Simulation summary

HfAgSi (space group P-6m2)
functional: rev-vdW-DF2
formation energy: -0.24 eV/atom

tetragonal Cd2RbCsAs2 (space group #99)
functional: GGA-PBEsol
remark: doubtful: the gap is so narrow that the bands may be inverted
hole mass (harmonic mean over directions): 0.375 m_e

monoclinic Y2SrF8 (space group #12)
functional: r²SCAN
lattice constant a: 6.891 Å
lattice constant b: 10.24 Å
lattice constant c: 4.204 Å
density: 4.775 g/cm³
mean distance to the nearest neighbour: 2.280 Å
β of the conventional cell: 101.8 °

rhombohedral AlTiO3 (space group #148), +1% biaxial (0001) strain at constant perpendicular cell length
functional: GGA-PBEsol
remark: without LO-TO splitting
highest zone-center phonon frequency: 694 cm-1

tetragonal YInSc2N4 (space group #99)
functional: MGGAC
hole mass (harmonic mean over directions): 0.431 m_e

hexagonal GaPt2Ag4Ge (space group #187)
functional: GGA-PBEsol
theoretical band gap: 0.00 eV

rhombohedral KCsF2 (space group #166)
functional: SCAN+rVV10
formation energy: -2.93 eV/atom

MoCu2 (space group R-3m)
functional: HSE
lowest optical phonon at the zone centre (negative if imaginary): 92.68 cm⁻¹

tetragonal In3La (space group #139)
functional: HSEsol
density of states within about 0.2 eV of the Fermi level: 0.607 states/eV per atom
mean Fermi velocity: 6.329 10⁵ m/s

L12 SnNi3 (space group #221), +3% biaxial (001) strain at constant perpendicular cell length
functional: HSE
lowest optical phonon at the zone centre (negative if imaginary): 121.0 cm⁻¹

Ag2PbSnCl6 (space group R3)
functional: HSE
elastic constant C13: 9.92 GPa
elastic constant C33: 16.26 GPa
elastic constant C44: 3.43 GPa
Poisson's ratio (Hill average): 0.406
longitudinal speed of sound in a polycrystal: 2.096 km/s
transverse speed of sound in a polycrystal: 0.835 km/s

InGa2AlN2As2 (space group Cm)
functional: GGA-PBEsol
formation energy: -0.29 eV/atom

hexagonal Zr3CN2 (space group #189)
functional: r²SCAN
phonon-limited resistivity at 300 K: 80.7 μΩ cm

tetragonal Pb2Co (space group #140)
functional: optB88-vdW
formation energy: 0.28 eV/atom

tetragonal In2PBi (space group #122)
functional: r²SCAN
remark: without LO-TO splitting
highest zone-center phonon frequency: 300 cm-1

cubic CoIr3 (space group #221)
functional: DFT-LDA
density of states within about 0.2 eV of the Fermi level: 1.408 states/eV per atom

SrCr2C2 (space group I4/mmm)
functional: GGA-PBEsol
elastic constant C13: 43.07 GPa
elastic constant C33: 167.3 GPa
elastic constant C44: 23.81 GPa
largest spin moment on one atom: 0.282 μB
Poisson's ratio (Hill average): 0.281
longitudinal speed of sound in a polycrystal: 5.465 km/s

monoclinic NbMg5O6 (space group #12)
functional: vdW-DF2
remark: doubtful: a missing or small moment may come from starting with too little spin, or none
volume: 10.4 Å³/atom

rhombohedral WMo2Hf3N6 (space group #155)
functional: BEEF-vdW
remark: doubtful: the cell and its end members may not have kept one structure
energy of mixing from HfWN2 and HfMoN2 in the P-6m2 structure: -7.058 meV/atom

orthorhombic AuC2N3 (space group #63)
functional: r²SCAN+rVV10
volume: 13.5 Å³/atom

tetragonal Al2PtTi (space group #123)
functional: HSE
theoretical band gap: 0.00 eV

V4Ni (space group C2/m), +1.5% biaxial strain in the (001) plane
functional: HSE
volume: 12.6 Å³/atom

tetragonal Ga2ScLa (space group #123)
functional: BEEF-vdW
lowest optical phonon at the zone centre (negative if imaginary): 103.7 cm⁻¹

L10 titanium monoaluminide
functional: GGA-PBEsol
volume: 15.8 Å³/atom